Calculated properties

Within PBEsol, L11 PtCu in R-3m is found to have a ⟨v$_F$⟩ of 7.515 10⁵ m/s.
Within PBE, LiPb intermetallic in Fd$\bar{3}$m, #227 (remark: doubtful) is found to have a ⟨v$_F$⟩ of 6.274 10⁵ m/s.
Within r²SCAN, WNi intermetallic in P4/mmm, #123 (biaxially strained by -1.2% in the (001) plane) is found to have a ⟨v$_F$⟩ of 4.031 10⁵ m/s.
HfZrCSe in R3m (-2.4% biaxial strain in the (0001) plane) was studied in WC (remark: doubtful), where its ⟨v$_F$⟩ equals 5.316 10⁵ m/s.
Within RPBE, CoFe intermetallic in Pm$\bar{3}$m, #221 (+3% strain along the [111] axis, no transverse cell relaxation) (remark: doubtful) is found to have a ⟨v$_F$⟩ of 3.901 10⁵ m/s.
Within PBE+D4, AuGaOTe in R3m (at 2 GPa) (remark: doubtful) is found to have a ⟨v$_F$⟩ of 8.778 10⁵ m/s.
Within AM05, rubidium iodide (RbI$_3$) in I4/mmm, #139 is found to have a ⟨v$_F$⟩ of 4.858 10⁵ m/s.
Within LDA, Ag in Im$\bar{3}$m, #229 is found to have a ⟨v$_F$⟩ of 14.09 10⁵ m/s, an elastic stiffness constant C$_{11}$ of 128.4 GPa, an elastic stiffness constant C$_{12}$ of 130.8 GPa and an elastic stiffness constant C$_{44}$ of 76.41 GPa.
Within WC, hcp Co (biaxially strained by -1.6% in the (0001) plane) (remark: doubtful) is found to have a ⟨v$_F$⟩ of 3.597 10⁵ m/s.
zirconium titanium germanide (ZrTiGe$_2$) in R$\bar{3}$m, #166 (under uniaxial strain of -1.6% in the [0001] direction) was studied in LDA (remark: doubtful), where its ⟨v$_F$⟩ equals 3.910 10⁵ m/s.
CuNi in P-6m2 (at 5 GPa) was studied in r²SCAN, where its ⟨v$_F$⟩ equals 3.734 10⁵ m/s.
niobium phosphide (NbP) in P6$_3$/mmc, #194 (starting from the NiAs-type structure) was studied in LDA (remark: doubtful), where its ⟨v$_F$⟩ equals 3.223 10⁵ m/s.